Computed values

| Compound | Symmetry | System | Theory | Remark | E_surf [J/m2] |
|---|---|---|---|---|---|
| rhombohedral NdOs3IrSb12 | R-3, No. 148 | (10-11) surface plane | r2SCAN | may be polar | 1.15 |